DFT results

| Crystal | Case | Method | Remark | Zirconium 3d5/2 ionisation energy referred to the adsorbate-free surface's vacuum level after calibration against a single measured line [eV] |
|---|---|---|---|---|
| hydroxylated m-ZrO₂(-111) at a bridging OH coverage of 4.5 nm⁻² | surface Zr atom (bonded to 6 O, and to O of the adsorbate; 1.6 Å below the adsorbate-free surface's top heavy atom) beside the adsorbed product of the step O-Hf(C5H5)(NMe2)2* + H2O → O-Hf(C5H5)(NMe2)(OH)* + HNMe2 (earlier: HfCp(NMe2)3 binds at O-H and loses NMe2 as HNMe2), surface concentration Γ = 0.75 nm⁻² | HSE06 ΔSCF on r2SCAN+rVV10 geometries | its lab check passed, but had no case like this; its calibration, in a metal, may not carry over; the product may have lower forms; less sure for a transition metal in a compound | 186.14 |